Mn₄GaAl₅ intermetallic (space group C2/m, #12), (100) facet, 11.8 Å thick layer by hybrid DFT (HSE06) => work function 4.44 eV
AgCuO₂ (silver copper oxide) (space group P2₁/c, #14), (010) facet, 9.8 Å thick layer by r2SCAN+D4+SOC => work function 5.78 eV
Mg3RhCu2, (110) film, about 9 Å thick, with Ag for the outermost Mg by WC => work function 4.66 eV
ScZrSi (scandium zirconium silicide) (space group P4/nmm, #129), (100) facet, 12.0 Å thick layer by DFT-PBEsol => work function 3.42 eV
Au₈AgZn₆ intermetallic (space group R3̄, #148), (101̄1) facet, 11.9 Å thick layer by hybrid DFT (HSE06) (remark: doubtful: the cells may differ in a second way, such as a distortion that only some of them made, so their differences needn't come from the stated change) => work function 4.37 eV
PdGaF₆ (palladium gallium fluoride) (space group P1̄, #2), (010) facet, 7.5 Å thick layer by r2SCAN+SOC => work function 9.19 eV
Y2Pd2In, (100) film, about 8 Å thick, with Pt for the outermost Pd by hybrid DFT (HSE06) => work function 3.09 eV
TiMoC (titanium molybdenum carbide) (space group R3m, #160), (112̄0) facet, 6.0 Å thick layer by r2SCAN+SOC => work function 3.35 eV
V₄Mo intermetallic, (0001)-cut slab, approximately 9 Å thick, {111} in cubic notation, with tantalum replacing the outermost vanadium by HSEsol => work function 3.31 eV
YPd₂Si₂ (yttrium palladium silicide), (100)-cut slab, ~8 Å thick, outermost Pd replaced by Au by HSEsol => work function 4.54 eV
Fe₅Rh intermetallic, (100)-cut slab, ~13 Å thick, outermost Fe replaced by Ni by hybrid DFT (HSE06) => work function 4.08 eV
Y₂GaSi₂ (yttrium gallium silicide), (100)-cut slab, with a thickness of about 8 Å, orientation given in the ordered crystal's own axes by hybrid DFT (HSE06) => work function 3.62 eV
Cu₂InSn intermetallic (space group Pmmn, #59), (001) facet, 21.3 Å thick layer by hybrid DFT (HSE06) => work function 3.86 eV
CaLa₂O₂ (calcium lanthanum oxide), (101)-cut slab, approximately 12 Å thick, indexed in the ordered unit cell, with Nd on the outermost La sites by DFT-PBEsol => work function 2.27 eV
Hf₈Sn intermetallic (space group I4/mmm, #139), (101) facet, 7.8 Å thick layer by r2SCAN+SOC => work function 3.55 eV
CaZrIr₂ intermetallic (space group P4/mmm, #123), (110) facet, 9.1 Å thick layer by DFT (r2SCAN) => work function 3.78 eV
Nb2C (space group P-3m1), (11-20) surface, 7.8 Å film by optB88-vdW => work function 3.22 eV
ScHf₂Si₂ (scandium hafnium silicide) (space group P4/mbm, #127), (100) facet, 10.5 Å thick layer by HSE03+SOC => work function 3.68 eV
PdAu2Sn4 (space group C2/m), (110) surface, 11.7 Å film by hybrid DFT (HSE06) => work function 4.32 eV
MnIr₂Al₄ intermetallic, (0001)-cut slab, approximately 13 Å thick, indexed in the ordered unit cell, with Ga on the outermost Al sites by DFT (LDA) => work function 4.73 eV
ScAuZnAl intermetallic (space group F4̄3m, #216), (110) facet, 9.1 Å thick layer by hybrid DFT (HSE06) => work function 4.13 eV
Zr₅C₄ (zirconium carbide) (space group R3̄m, #166), (101̄1) facet, 8.6 Å thick layer by DFT-PBEsol => work function 3.32 eV
Au₂Pd₃Sn₂ intermetallic (space group C2/m, #12), (001) facet, 13.0 Å thick layer by WC => work function 4.66 eV
Ba₂Sr₈Mg intermetallic (space group C2/m, #12), (100) facet, 8.3 Å thick layer by r2SCAN+D4 => work function 2.42 eV